Calculated properties

Task: estimate the r2SCAN ΔSCF on r2SCAN+rVV10 geometries result for a surface Co atom (bonded to 9 Co, and to C of the adsorbate; level with the adsorbate-free surface's top heavy atom) beside reacted thiophene (rearranged) on bare Co(0001) surface (θ = 1.19 nm⁻²) (remark: its lab check passed, but had no case like this; its calibration, in a metal, may not carry over; other products may be lower; about the mean of a spin-split line).
Answer: Co 2p3/2 binding energy (referenced to the Fermi level, calibrated to one measured line) 778.41 eV

Task: estimate the RPBE ΔSCF on r2SCAN+rVV10 geometries result for a surface Co atom (bonded to 7 Si, and to B of the adsorbate; 0.6 Å below the adsorbate-free surface's top heavy atom) beside intact adsorbed BCl3 on bare CoSi2(111), ending in a Si-Co-Si trilayer (coverage 0.91 per nm²) (remark: its lab check passed, but had no case like this; its calibration, in a metal, may not carry over; at best metastable, as a reacted form is lower).
Answer: Co 2p3/2 binding energy (referenced to the Fermi level, calibrated to one measured line) 778.96 eV